PBEsol predicts that the tetragonal Cr2B(100) surface (t_film = 7.6 Å) has a density of states within about 0.2 eV of the Fermi energy of 0.927 states/eV per atom, a spin polarisation in the vicinity of the Fermi level of 9.27 % and a maximum site-projected spin moment of 1.289 μB.